1. CaPt3Si (I4mm): DFT (PBEsol) volume per atom 17.5 A^3/atom
2. LaPtPdIn (R3m), (11-20)-oriented surface, 4.6 Å film: rev-vdW-DF2 (remark: doubtful: it includes the strain energy of another functional's geometry) E_surf 1.16 J/m²